Computed values

We ran rVV10 on a neutral Se-on-Hf antisite in HfZrS2Se2 (space group P21/m) (24-atom cell, from the pure elements) and found that its defect formation enthalpy ΔHf is 5.1 eV.
When HfZr3STe7 (space group No. 156) is calculated with rev-vdW-DF2, the density of states N(E) averaged over approximately EF ± 0.4 eV is 0.278 states/eV per atom.
We ran HISS on a 2D slab of CrPO5 (space group No. 85) (1-layer slab) and found that its largest atomic spin magnetic moment is 0.984 μ_B.
When CdZn4S5 (space group No. 44) is calculated with DFT (PBEsol), the transverse acoustic velocity vT in polycrystalline form is 2.621 km/s and the ΘD (elastic) is 321.0 K.
We ran DFT (r2SCAN) on TiPt2Cu(110) (space group No. 123) (9.1 Å thick layer) and found that its calculated energy band gap is 0.0 eV.
We ran BEEF-vdW on FeMo3B4 (space group No. 6) and found that its density of states N(E) averaged over approximately EF ± 0.4 eV is 0.623 states/eV per atom, its spin polarisation of the electronic states near the Fermi level is -7.83 % and its largest atomic spin magnetic moment is 1.581 μ_B.
We ran BEEF-vdW on the (10-10) surface of Ti3Co2Cu (space group P-3m1) (10.9 Å film) (remark: doubtful) and found that its E_vac − EF is 4.0 eV.
We ran hybrid DFT (HSE06) on LaAuAsH(11-20) (space group No. 156) (8.7 Å thick layer) and found that its ionization potential is 4.6 eV.
We ran DFT (r2SCAN) on Hf replacing Zr in ZrIr2Pd (space group No. 123) (on 1 of 8 sublattice sites) and found that its a is 3.992 angstrom, its lattice constant c is 3.911 angstrom, its average distance from the dopant site to its 12 nearest neighbors is 2.798 angstrom and its relative change in mean atomic volume is -0.137 %.
We ran HSE06+D3(BJ) on S replacing O (2-fold site) in ZnP2O4H4 (space group No. 51) (on 1 of 16 sublattice sites) (remark: doubtful: the cell isn't fully relaxed) and found that its energy of substitution is 2.8 eV.
When Fe substituting for Co (3-fold site) in CoAg (space group P-3m1) (25% Fe) is calculated with hybrid DFT (HSE06), the density of states N(E) averaged over approximately EF ± 0.4 eV is 0.338 states/eV per atom, the spin polarisation of the electronic states near the Fermi level is -29.85 %, the total magnetization of the cell is 9.289 μ_B and the largest atomic spin magnetic moment is 3.401 μ_B.
We ran DFT (PBEsol) on TiVC2 (space group No. 194) and found that its elastic stiffness coefficient c33 is 461.5 GPa, its elastic stiffness coefficient c44 is 111.3 GPa, its Poisson's ratio (Hill) is 0.293, its longitudinal sound velocity vl (polycrystalline) is 9.378 km/s, its transverse acoustic velocity vT in polycrystalline form is 5.072 km/s and its ΘD (elastic) is 802.3 K.
We ran DFT (PBEsol) on Ti3Sn5O16 (space group C2) and found that its average electron effective mass is 0.58 m₀.
When InGa3PAs3(11-20) (space group No. 160) (10.1 Å thick layer) is calculated with r2SCAN+D4, the ionization potential is 5.2 eV.
When the (001) surface of MgFe4Sn6 (space group I-42m) (9.5 Å film) is calculated with optB88-vdW (remark: doubtful), the spin polarisation of the electronic states near the Fermi level is -38.63 %.
When Sr3Ca3Ga4P8 (space group No. 5) is calculated with hybrid DFT (HSE06), the ΔE_mix vs. C2/c Sr3Ga2P4 and C2/c Ca3Ga2P4 is 6.955 meV atom⁻¹.
When RaPbTeO6 (space group No. 149) is calculated with PET-MAD-S 1.6 (machine-learned potential), the bulk modulus is 76 GPa.
When In substituting for Zn in CdZnSn2As4 (space group I-4) (1 in 5) is calculated with DFT-LDA, the calculated energy separation between the highest filled and lowest empty states is 0.000 eV.
We ran rMS-RPBEl on a neutral Al vacancy (11-fold site) in Ag2Cu3Al8 (space group No. 65) (cell size N_atoms = 26) and found that its density of states N(E) averaged over approximately EF ± 0.4 eV is 0.272 states/eV per atom.
We ran DFT (PBEsol) on a neutral Cr vacancy in CrNi6Sb (space group No. 123) (cell size N_atoms = 32) and found that its density of states N(E) averaged over approximately EF ± 0.4 eV is 1.106 states/eV per atom, its spin polarisation of the electronic states near the Fermi level is 26.68 %, its total magnetization of the cell is 4.724 μ_B and its largest atomic spin magnetic moment is 1.488 μ_B.
When Au12CuIn3 (space group No. 123) is calculated with DFT (r2SCAN), the a is 4.168 angstrom and the lattice constant c is 16.43 angstrom.
We ran SG4 on a neutral Te vacancy (site 7 of 9) in BiIn2Sb3Te9 (space group No. 1) (cell size N_atoms = 30) and found that its density of states N(E) averaged over approximately EF ± 0.4 eV is 0.321 states/eV per atom.
We ran DFT (r2SCAN) on La3Pd2Au3(010) (space group No. 63) (10.5 Å thick layer) and found that its surface energy γ is 0.9 J m-2.
We ran DFT (PBEsol) on a neutral Be-on-W antisite in C14 Be2W (space group P63/mmc) (36-atom cell, W-rich) and found that its defect formation enthalpy ΔHf is 2.7 eV.